DFT results

[DFT-PBEsol] interstitial C at the asymmetric 52.2° grain boundary (3 -4 0)/(2 -11 10) (Σ75) in fcc Ir, site ranked 3 of 160 from the most stable by a learned potential, 0.9 solute atoms per nm² (remark: not checked against measurements): ΔE_seg (reference: solute at its most stable site in bulk Ir, negative = favourable) = -1.66 eV